Simulation summary

orthorhombic Co₆Ta₅W (space group #71) was studied in hybrid DFT (HSE06) (remark: doubtful: a missing or small moment may come from starting with too little spin, or none), where its formation energy equals 0.20 eV/atom. Within MACE-MPA-0+D3(BJ) (machine-learned potential), tetragonal AlKTe₂ (space group #84) ((001) plane strained biaxially by -3%) is found to have a volume of 43.0 Å³/atom. Within r²SCAN+rVV10, rhombohedral InS₂Sb (space group #160) (+1.5% (0001) biaxial strain, out-of-plane dimension fixed) (remark: doubtful) is found to have an electron effective mass of 1.10 m_e. trigonal Br₇Nb₃Te (space group #156) (fixed Nb₃TeI₇ cell) was studied in HSE06+D3(BJ), where its theoretical smallest direct gap equals 1.564 eV. Within DFT (LDA), Ru2Mn (space group P-3m1) (on the lattice of Fe2Mn) is found to have an orbital moment of the most magnetic element of 0.006 μB. monoclinic AlIn₂Se₂Te (space group #8) ((001) plane strained biaxially by -1%) was studied in rev-vdW-DF2, where its volume equals 29.9 Å³/atom. Within HSE12, monoclinic F₆NO₂P (space group #12) is found to have a theoretical smallest direct gap of 6.356 eV. Rb2GeBr2I2 (space group I4/mmm) was studied in PET-OMat-S (machine-learned potential), where its formation energy equals -1.27 eV/atom. ZrPt3Ge2Si2 (space group Pm) was studied in DFT (r2SCAN), where its formation energy equals -0.47 eV/atom. tetragonal Al₃V₄ (space group #139) was studied in PET-OMAD-S (machine-learned potential), where its elastic constant C44 equals 84.09 GPa and its Poisson's ratio (Hill average) equals 0.316. trigonal Cd₂Mg₂SSe₃ (space group #156) was studied in DFT (PBEsol), where its elastic constant C13 equals 38.07 GPa, its elastic constant C33 equals 78.71 GPa, its elastic constant C44 equals 13.67 GPa, its Poisson's ratio (Hill average) equals 0.366, its longitudinal speed of sound in a polycrystal equals 4.113 km/s and its transverse speed of sound in a polycrystal equals 1.888 km/s. orthorhombic AuI₄Li₃ (space group #38) was studied in DFT (r2SCAN), where its theoretical band gap equals 1.99 eV. trigonal AsIn₆P₃Sb₂ (space group #156) was studied in PET-MAD-S 1.6 (machine-learned potential), where its volume equals 29.0 Å³/atom. orthorhombic Ge₄HfV₆Zr (space group #38) ((001) plane strained biaxially by +1.2%) was studied in DFT (r2SCAN), where its energy relative to the unstrained cell equals 4.031 meV/atom and its mean in-plane stress, positive in tension equals 3.463 GPa. monoclinic Hf₂N₂O (space group #12) (+2% (001) biaxial strain, out-of-plane dimension fixed) was studied in HSE06@PBE, where its theoretical smallest direct gap equals 3.569 eV. Within hybrid DFT (HSE06), tetragonal Cr₂GdGe₂ (space group #139) is found to have a lowest optical phonon at the zone centre (negative if imaginary) of 95.93 cm⁻¹. Within hybrid DFT (HSE06), ZrCu2Pb (space group P63/mmc) (on the lattice of ZrCu2Sn) is found to have a density of states within about 0.2 eV of the Fermi level of 0.127 states/eV per atom. rhombohedral AlTaW₆ (space group #166) was studied in DFT (r2SCAN), where its elastic constant C33 equals 463.9 GPa, its elastic constant C44 equals 96.55 GPa, its Poisson's ratio (Hill average) equals 0.320, its longitudinal speed of sound in a polycrystal equals 4.981 km/s, its transverse speed of sound in a polycrystal equals 2.564 km/s and its elastic Debye temperature equals 339.4 K. Within DFT (r2SCAN), rhombohedral O₁₂WY₆ (space group #148) is found to have a median energy of the optical transitions of 9.038 eV. Within DFT (r2SCAN), cubic silicon (space group #206) (under uniaxial strain of +1.5% in the [110] direction) is found to have an energy relative to the unstrained cell of 2.203 meV/atom and a uniaxial stress, positive in tension of 2.577 GPa. Within DFT (r2SCAN), monoclinic B₃O₁₅P₃PbSr₂ (space group #5) (under uniaxial strain of +2% in the [100] direction) (remark: doubtful) is found to have a hole mass (harmonic mean over directions) of 1.652 m_e. cubic FeLuO₆Sr₂ (space group #225) (+2% (001) biaxial strain, out-of-plane dimension fixed) was studied in TM (remark: not the ground state), where its magnetic moment equals 0.30 μB/atom. tetragonal BaLaMnO₄ (space group #107) was studied in PBEsol+DMFT, where its largest lasting moment of a d shell in the paramagnet equals 3.879 μB and its largest instantaneous moment of a d shell equals 3.978 μB. Within DFT (r2SCAN), orthorhombic Pt₃TiV₄ (space group #65) is found to have a density of 12.09 g/cm³, a mean distance to the nearest neighbour of 2.659 Å, a lattice constant a of 7.423 Å, a lattice constant b of 8.032 Å, a lattice constant c of 3.855 Å and a mean distance from the V site to its 12 nearest neighbours of 2.734 Å.